Simulation summary

formula; space group; case; functional; remark; result; experimental value
KSb2; C2/m; Sr_K defect, 16.7% Sr doping; GGA-PBEsol; -; calculated gap between the highest occupied and lowest unoccupied levels 0.000 eV; -
Mg2SnGeO6; R3; In_Sn defect, 1 of 4 replaced; GGA-PBEsol; -; "total spin magnetic moment of the cell 1 Bohr magnetons; largest on-site spin moment 0.180 Bohr magnetons"; -
KZnLaH6; P3m1; neutral Vac_La defect, relative to the pure elements, supercell of 54 atoms; r²SCAN; -; ΔEf 6.93 eV; -
4H-Ag; P63/mmc; (0001) surface, 11.7 Å film; LDA; doubtful: it includes the strain energy of another functional's geometry; surface energy γ 1.18 J/m²; Ag (Fm-3m): mean surface energy 1.14 J/m² (crystal-vapour)
ZrAgGe; I4/mmm; (001) slab, 21.5 Å slab; MACE-MPA-0 (machine-learned potential); -; surface energy γ 1.42 J/m²; -
SnGeSe2; P21/m; sheet, 1 layer; HSE06@PBE; -; calculated direct band gap 1.587 eV; -
scheelite-type SrMoO4; -; vanadium incorporated on the Mo sublattice, 1 of 4 replaced; GGA-PBE; -; "total spin magnetic moment of the cell 1 Bohr magnetons; largest on-site spin moment 0.192 Bohr magnetons"; -
Li3PSeS3; Cm; -; SevenNet-0+D3(BJ) (machine-learned potential); -; "vt (polycrystal) 1.560 km s⁻¹; Debye temperature from elastic constants 196.3 K"; -
PtAu; P4/mmm; -; LDA; -; calculated bandgap energy 0.00 eV; Au0.5Pt0.5 (alloy): band gap 0 eV (metallic, no gap)
Si2C; Fd-3m; (001) slab, 10.1 Å slab; GGA-PBE; -; vacuum work function 3.99 eV; -
NbO2; -; neutral Vac_Nb defect in a sheet, 36-atom simulation cell, biaxially strained in-plane by +1%; GGA-PBE; -; "thickness d from the bottommost to the topmost atom 3.781 Å; mean outward displacement of first-shell atoms from the defect site 0.431 Å; largest displacement of a host atom 1.290 Å"; -
CoAgAl2; P4/mmm; -; r²SCAN; -; "cell parameter a 2.875 Å; cell length c 6.673 Å"; -
InGaAlAs3; P3m1; (11-20) surface, 6.2 Å film; r²SCAN; -; surface energy γ 0.71 J/m²; -
NaCl-type LiI; -; (110) slab, 10.5 Å slab; LAK; -; calculated bandgap energy 4.09 eV; bulk LiI (Fm-3m): band gap 5.9 eV
MnP2O6; P-31m; F_O defect, 1 of 18 replaced; GGA-PBEsol; -; "calculated max. energy gap near EF 1.748 eV; calculated gap between the highest occupied and lowest unoccupied levels 0.000 eV"; -
ordered Si0.75Ge0.25O2; C2; neutral Ge_Si defect (site 2 of 2), relative to the pure elements, supercell of 24 atoms; LAK; doubtful: it includes the strain energy of another functional's geometry; ΔEf 3.71 eV; -
TiW2VO8; Cm; -; HSE06; -; largest on-site spin moment 1.375 Bohr magnetons; -
Y2O3; R-3c; (0001) slab, 10.0 Å slab; LDA; -; ionization potential 3.78 eV; -
Ga3Al3N5P; P3m1; Zn_Al defect (site 2 of 3), 1 of 9 replaced; optB88-vdW; -; substitution energy 2.44 eV; -
LiTi3S6; P-3m1; neutral Ti_Li defect, relative to the pure elements, supercell of 40 atoms; r²SCAN; doubtful: it includes the strain energy of another functional's geometry; ΔEf 0.44 eV; -
ordered ZnS0.75Se0.25; Amm2; P_Se defect, 1 of 4 replaced; GGA-PBE; doubtful; "total spin magnetic moment of the cell 0.067 Bohr magnetons; largest on-site spin moment 0.009 Bohr magnetons"; -
2H-MoS2; P63/mmc; neutral Mo interstitial, 24-atom cell, S-rich; revTPSS; doubtful: it includes the strain energy of another functional's geometry; ΔEf 5.24 eV; -
Ta2WMoS8; Pmm2; -; PBE+D3(BJ); -; density of electronic states g(E) within roughly 0.4 eV on either side of the Fermi level 0.330 states/eV per atom; -
CuAl2-type Ta2Ni; I4/mcm; (101) surface, 9.4 Å film; LDA; -; density of electronic states g(E) within roughly 0.2 eV on either side of the Fermi level 1.056 states/eV per atom; -